Computed values

r2SCAN+rVV10 run on MgSe₄Tl₂Zr [I4̄2m, #121] finished: formation energy = -1.05 eV per atom
HSEsol run on AgHg₂InTe₄ [I4̄2m, #121] finished: formation energy = -0.32 eV per atom
DFT-PBE run on C₂MnNb [P6̄m2, #187] finished: formation energy = 0.09 eV per atom
DFT-r2SCAN run on Ba3WO6 [Fm-3m] finished: formation energy = -2.83 eV per atom
r2SCAN+rVV10 run on Li₂MgSe₄Sn [P2/m, #10] finished: formation energy = -1.06 eV per atom
r2SCAN+rVV10 run on Cl₆K₂Re [P4/mmm, #123] finished: formation energy = -1.43 eV per atom [expt.: Cl6K2Re (Fm-3m): formation enthalpy -1310.4 kJ/mol, or -1.509 eV/atom (298 K)]
DFT-r2SCAN run on BeCoSi [I4mm, #107] finished: formation energy = -0.33 eV per atom
DFT-r2SCAN run on GeNNb₃ [Cmcm, #63] finished: formation energy = -0.83 eV per atom
DFT-PBE run on B₃La₂Na₃O₉ [Amm2, #38] finished: formation energy = -2.64 eV per atom
DFT-r2SCAN run on Se₂VZr [P3̄m1, #164] finished: formation energy = -1.19 eV per atom
r2SCAN+rVV10 run on Cs₂O₆S₂ [P6₃mc, #186] finished: formation energy = -1.83 eV per atom
DFT-r2SCAN run on AsNpS [P4/nmm, #129] finished: formation energy = -1.61 eV per atom
r2SCAN+U run on AuCoF₆ [I4/m, #87] finished: formation energy = -1.60 eV per atom
r2SCANh run on LaNaS₄ [P4/nbm, #125] finished: formation energy = -1.43 eV per atom
DFT-r2SCAN run on Mn₄Sb₅Sr [P6̄m2, #187] finished: formation energy = -0.38 eV per atom
DFT-PBE run on cubic perovskite CsCaF3 [Pm-3m] finished: formation energy = -3.46 eV per atom
DFT-r2SCAN run on CsCl-type LiAu [Pm-3m] finished: formation energy = -0.53 eV per atom
DFT-r2SCAN run on C₂Mn₃N₄O [P3̄m1, #164] finished: formation energy = -0.61 eV per atom
DFT-r2SCAN run on CuGaY [Pnma, #62] finished: formation energy = -0.58 eV per atom
DFT-r2SCAN run on NiPd₂Zn [I4/mmm, #139] finished: formation energy = -0.28 eV per atom
r2SCANh run on AgCuS₄ [P2/m, #10] finished: formation energy = -0.09 eV per atom
r2SCAN+U run on MgMoO4 [C2/m] finished: formation energy = -2.37 eV per atom [expt.: MgMoO4 (monoclinic, C2/m): formation enthalpy -1400.4 kJ/mol (298 K)]
r2SCAN+rVV10 run on K4SeBr2 [R-3m] finished: formation energy = -1.60 eV per atom
DFT-r2SCAN run on Ag₂S₄SiZn [Pc, #7] finished: formation energy = -0.62 eV per atom
DFT-r2SCAN run on CGd₂O [I4₁/amd, #141] finished: formation energy = -1.82 eV per atom
DFT-HSE06 run on NaSnP [P63mc] finished: formation energy = -0.31 eV per atom
DFT-r2SCAN run on BiNaO₂ [P3̄m1, #164] finished: formation energy = -1.33 eV per atom
r2SCAN+rVV10 run on GdNOZn [R3̄m, #166] finished: formation energy = -1.88 eV per atom
r2SCAN+rVV10 run on BaF₆Pd [R3̄m, #166] finished: formation energy = -2.65 eV per atom
DFT-r2SCAN run on RuZr₃ [I4̄2m, #121] finished: formation energy = -0.30 eV per atom
r2SCAN+rVV10 run on Cs3Sr2CaBi3 [Pmmn] finished: formation energy = -0.91 eV per atom
DFT-PBE run on Ga₂GeN₄Zn [Pmn2₁, #31] finished: formation energy = -0.30 eV per atom